Computed values

When the (10-11) surface of alpha-Ti (P6_3/mmc) is calculated with r2SCAN, the r2SCAN molecular adsorption energy of H2O is -1.01 eV.
We ran r2SCAN on the (10-10) surface of thallium titanium nitride TlTi3N2 (P6_3/mmc) and found that its r2SCAN molecular adsorption energy of H2O is -0.82 eV.
We ran r2SCAN on the (1 0 0) surface of zirconium iron germanide Zr4Fe4Ge7 (I4/mmm) and found that its r2SCAN molecular adsorption energy of H2O is -1.10 eV.
We ran r2SCAN on the (1 3 1) surface of nickel silicide Ni5Si (Cmmm) and found that its r2SCAN molecular adsorption energy of H2O is -0.48 eV.
We ran r2SCAN on the (1 1 0) surface of V4MoMn intermetallic (P4/mmm) and found that its r2SCAN molecular adsorption energy of H2O is -0.77 eV.
When the (2 0 -1) surface of indium selenide In5Se (C2/m) is calculated with r2SCAN, the r2SCAN molecular adsorption energy of H2O is -0.34 eV.
We ran r2SCAN on the (0 0 1) surface of zirconium titanium carbide Zr2Ti2C3 (C2/m) and found that its r2SCAN molecular adsorption energy of H2O is -1.10 eV.
We ran r2SCAN on the (10-10) surface of Tc3Ni (P63/mmc) and found that its r2SCAN molecular adsorption energy of H2O is -0.71 eV.
When the (1 0 0) surface of rock-salt HfN (Fm-3m) is calculated with r2SCAN, the r2SCAN molecular adsorption energy of H2O is -0.84 eV.
When the (0 1 0) surface of AgGa intermetallic (Pmmn) is calculated with r2SCAN, the r2SCAN molecular adsorption energy of H2O is -0.15 eV.
When the (10-10) surface of platinum indium antimonide Pt2InSb (P-6m2) is calculated with r2SCAN, the r2SCAN molecular adsorption energy of H2O is -0.47 eV.
When the (10-10) surface of zirconium nickel silicide Zr2Ni3Si (P6_3/mmc) is calculated with r2SCAN, the r2SCAN molecular adsorption energy of H2O is -1.15 eV.
When the (0001) surface of Pd12Cu6Ga intermetallic (R-3) is calculated with r2SCAN, the r2SCAN molecular adsorption energy of H2O is -0.40 eV.
We ran r2SCAN on the (0 1 0) surface of titanium zinc nitride Ti3ZnN (Cmcm) and found that its r2SCAN molecular adsorption energy of H2O is -1.00 eV.
We ran r2SCAN on the (0001) surface of HfZr3 (P63/mmc) and found that its r2SCAN molecular adsorption energy of H2O is -0.80 eV.
We ran r2SCAN on the (01-15) surface of η-Hf3N2 (R-3m) and found that its r2SCAN molecular adsorption energy of H2O is -0.87 eV.
When the (110) surface of NiBe3 (I4/mmm) is calculated with r2SCAN, the r2SCAN molecular adsorption energy of H2O is -0.74 eV.
We ran r2SCAN on the (1 1 0) surface of ZrCu2Zn intermetallic (Fm-3m) and found that its r2SCAN molecular adsorption energy of H2O is -1.11 eV.
We ran r2SCAN on the (0 0 1) surface of Ti3W intermetallic (P2_1/m) and found that its r2SCAN molecular adsorption energy of H2O is -0.85 eV.
We ran r2SCAN on the (3 0 1) surface of Cu8Au intermetallic (I4/mmm) and found that its r2SCAN molecular adsorption energy of H2O is -0.38 eV.
When the (1 0 2) surface of α-MoGe2 is calculated with r2SCAN, the r2SCAN molecular adsorption energy of H2O is -0.37 eV.
We ran r2SCAN on the (0 0 1) surface of CeTa2Ru3 intermetallic (P4/mmm) and found that its r2SCAN molecular adsorption energy of H2O is -0.78 eV.
We ran r2SCAN on the (0 0 1) surface of Co5Ga6 intermetallic (Immm) and found that its r2SCAN molecular adsorption energy of H2O is -0.33 eV.
We ran r2SCAN on the (3 1 0) surface of Co4Zn intermetallic (I4/m) and found that its r2SCAN molecular adsorption energy of H2O is -0.50 eV.
When the (1 3 0) surface of hafnium iron nitride Hf3FeN (Cmcm) is calculated with r2SCAN, the r2SCAN molecular adsorption energy of H2O is -0.86 eV.
We ran r2SCAN on the (0 0 1) surface of lanthanum titanium nitride LaTiN2 (P4/nmm) and found that its r2SCAN molecular adsorption energy of H2O is -0.93 eV.
When the (1 1 2) surface of Bi2 O2 Te1 (I4/mmm) is calculated with r2SCAN, the r2SCAN molecular adsorption energy of H2O is -0.50 eV.
When the (1 1 0) surface of Heusler CuAuZn2 is calculated with r2SCAN, the r2SCAN molecular adsorption energy of H2O is -0.37 eV.
When the (1 1 0) surface of Na15Sn4 intermetallic (I-43d) is calculated with r2SCAN, the r2SCAN molecular adsorption energy of H2O is -0.84 eV.
We ran r2SCAN on the (100) surface of La3AsS3 (P213) and found that its r2SCAN molecular adsorption energy of H2O is -1.08 eV.
When the (1 1 1) surface of manganese cobalt boride MnCo10B3 (Fm-3m) is calculated with r2SCAN, the r2SCAN molecular adsorption energy of H2O is -0.65 eV.
We ran r2SCAN on the (10-14) surface of scandium bismuth selenide Sc2BiSe (R-3m) and found that its r2SCAN molecular adsorption energy of H2O is -0.85 eV.